formula & space group & system & theory & density of states within about 0.4 eV of the Fermi level [states/eV per atom] \\
\hline
Ti3In & Pm-3n & neutral Ti vacancy, 32-atom cell & HSE & 0.867 \\